Calculated properties

r2SCAN+rVV10 predicts that HBr adsorbed on Si(100)-(2×1), with one Cl on each dimer atom (coverage 0.85 per nm², intact) has a net Bader charge of the adsorbate of 0.00 e and an adsorption-induced vacuum level shift of 0.21 eV.
scalar-relativistic r2SCAN gives an isolated pair of neutral Ge and W atoms (lowest electronic state found, positive if the W end is positive) an electric dipole moment at an internuclear distance of 1.4 Å of 0.10 D, an electric dipole moment at an internuclear distance of 1.5 Å of 0.60 D, an electric dipole moment at an internuclear distance of 1.6 Å of 1.00 D, an electric dipole moment at an internuclear distance of 1.8 Å of 1.59 D, an electric dipole moment at an internuclear distance of 2 Å of 2.00 D and an electric dipole moment at an internuclear distance of 2.2 Å of 2.29 D.
r2SCAN+rVV10//rev-vdW-DF2 predicts that the surface reaction H2O* + Cl* ⟶ HCl* + OH* on the Al/Co-terminated CoAl(110) slab (remark: the same calculation in rev-vdW-DF2 missed its lab check; the slab's lower magnetic state isn't used) has an activation barrier with respect to the separately adsorbed reactants of 0.98 eV.
RPBE + transition-state theory with a kT/h prefactor predicts that a Si DB backed by three O atoms near the Si0.75Ge0.25(001)/SiO2 interface, Si0.75Ge0.25 strained to Si (3.6 Å into the amorphous SiO2 from interface 2, total charge 0, reaction: Si-H + H′2 → Si-H′ + HH′) (remark: one path at one site in one model; the same calculation in HSE06 missed its lab check) has a lg(k_f/s⁻¹), ZPE-corrected, at 125 °C of -14.6, a lg(k_f/s⁻¹), ZPE-corrected, at 400 °C of -3.1, a base-10 logarithm of the reverse rate constant (s⁻¹) including zero-point energy at 125 °C of -21.8 and a base-10 logarithm of the reverse rate constant (s⁻¹) including zero-point energy at 400 °C of -7.4.
DFT (r2SCAN) predicts that In on Al's site at the antiphase boundary on (110) in AlAs (F-43m) (after sliding sideways from the ideal structure, charge 0) has a nearest-neighbour distance of In at the site closest to the fault plane of 2.595 Å, a shortest interatomic distance to In at a site far from the fault of 2.6 Å and a V_rel (far from the fault) of 9.7 Å^3.
hybrid DFT (HSE06) predicts that a phosphorus substitutional on germanium neighboring a silicon vacancy defect (PGe–VSi) in zincblende SiGe (F-43m, cubic) (an ordered alloy, charge -2, spin 1/2, about Cs symmetry, nucleus: Si with 4 Ge at 2.40 to 2.42 Å, 6.32 Å from the atom with the most spin, mean of 2 alike) (remark: the isotropic part lacks core polarization) has an isotropic part of the ²⁹Si hyperfine tensor of -12.2 MHz and an axial component b of the ²⁹Si hyperfine tensor (A∥ = a + 2b) of -2.35 MHz.
PBEsol ΔSCF on r2SCAN geometries gives C on O's site next to F on O's site in HfZrO4 (Pc) (polar orthorhombic phase, Hf and Zr in alternate (001) planes, charge -1, on the O site with 2 Hf at 2.12 to 2.24 Å and 2 Zr at 2.15 to 2.26 Å and the O site with 2 Zr at 2.03 to 2.16 Å and 1 Hf at 2.13 Å, atom: C with 2 Zr at 2.10 to 2.15 Å, 2 Hf at 2.11 to 2.15 Å, 1 F at 2.59 Å and 2 O at 2.64 to 2.66 Å, part of the defect) (remark: such values missed their lab check) a C 1s core-level binding energy shift relative to substitutional C on the O site in charge state -2 of 0.23 eV.
DFT (r2SCAN) predicts that an O atom (bonded to 1 In and 2 Ga; 2.88 Å from the defect) at interstitial H (charge +1; as a hydroxyl; nearest metals Ga at 2.3 Å, Ga at 2.3 Å, Zn at 2.5 Å, In at 2.9 Å and In at 3.0 Å) in InGaZnO4 (amorphous, low density, 5.53 g/cm³) (remark: such values missed their lab check; a learned potential made the glass; includes a lasting rearrangement of the glass) has a ¹⁷O NMR quadrupolar coupling parameter C_Q of 5.10 MHz and an electric-field-gradient (EFG) asymmetry η of 0.22.
PBEsol on rescaled r2SCAN geometries predicts that one F atom captured by the N monovacancy in WN (Pm-3m, cubic) (remark: not checked against measurements; the lowest interstitial has a host atom off its site, which may take a high barrier to reach; in the undisturbed crystal it would dissolve less, bind to vacancies much more strongly and perhaps move faster) has a common logarithm of the vacancy content per matrix atom that puts half of the F in F–vacancy complexes at 100 °C of -46.0, a common logarithm of the vacancy content per matrix atom that puts half of the F in F–vacancy complexes at 400 °C of -25.3 and a common logarithm of the vacancy content per matrix atom that puts half of the F in F–vacancy complexes at 800 °C of -15.8.
LAK + Boltzmann transport with a constant relaxation time predicts that LaAuBi2 (P4/nmm) (r2SCAN structure) (remark: the same calculation in r2SCAN missed its lab check on Hall coefficients for a constant mean free path; without dispersion, so weakly bound layers or chains may lie too far apart; may not be converged; so anisotropic that a polycrystal's value can lie far from the mean) has a 295 K ordinary Hall coeff. (low field, B along a, − for electrons, + for holes) of -7.50 ×10⁻¹⁰ m³/C, a 295 K low-field ordinary Hall coefficient (B along c, electrons negative, holes positive) of -1.53 ×10⁻¹⁰ m³/C and an ordinary R_H at 295 K (low-field limit, directional average, negative if electron-like) of -5.51 ×10⁻¹⁰ m³/C.
rev-vdW-DF2 predicts that an ordered monolayer of C6H6O (R-OH → RO* + ½ H2, R = phenyl) on pristine (111) facet of Cu (3.64 molecules per nm², 1 per cell) (remark: this kind of calculation missed its lab check) has a molecular layer thickness, taken as the vertical distance from the uncoated surface's top atom to the layer's top atom, H not counted of 4.7 Å.
r2SCAN on r2SCAN+rVV10 geometries predicts that a C atom (bonded to 2 H and 2 C; the higher in binding energy of 2 such) of gaseous butanethiol (BuSH) (isolated molecule) has a C Bader charge (ground state) of 0.06 e and a Bader charge of C with the core hole (hole charge included) of -1.05 e.
ωB97M-V/SMD//B3LYP-D4 with no outer waters and a literature proton hydration energy gives the aqueous equilibrium [ReO3F(H2O)2] ⇌ [ReO3F(OH)]⁻ + H2O + H⁺ (remark: this method missed its lab check; the method's mean absolute error on like measurements is 4.1 log units) an acid ionization constant (pK_a) at 25 °C of -2.4 and a standard reaction free energy ΔG° at 25 °C of -13.7 kJ mol⁻¹.
DFT (r2SCAN) predicts that wurtzite ZnO with Ca on 8.33% of the cation sites (stress-free, one quasi-random Zn44Ca4O48 cell, lowest unconstrained path found for polarization reversal in 48 formula units) (remark: not checked against measurements) has a polarization switching barrier of 52.4 meV per formula unit.
ωB97M-V without VV10//ωB97X-D3(BJ) predicts that gaseous Rh(O)H (name: hydridooxorhodium) (remark: not checked against measurements) has a mean static electronic polarizability volume α′ of 6.14 Å^3.
r2SCAN+rVV10 gives Ta/1T-ZrS2 monolayer with one upper-face S monovacancy (one Ta atom, no substrate) (at the transition state for passing through) a height relative to the layer mid-plane (negative below) of 1.02 Å, a QTAIM charge of Ta of 1.23 e, a Hirshfeld-partitioned spin magnetization on Ta of 0.42 μ_B, a M_tot of 1 μ_B, a shortest Ta–S interatomic distance of 2.39 Å and a shortest Ta–Zr interatomic distance of 2.86 Å.